Simulation summary

CrMn2Pt (#123) was studied in DFT-LDA (remark: doubtful), where its net moment equals 0.4 μB per atom.
AlCoNiRu (#47) was studied in r2SCAN meta-GGA, where its net moment equals 0.8 μB per atom.
γ′-Co3Ti (+1.5% biaxial strain in the (001) plane) was studied in WC, where its net moment equals 0.7 μB per atom.
Within SCAN0, Br4MgV (#10) is found to have a net moment of 0.5 μB per atom.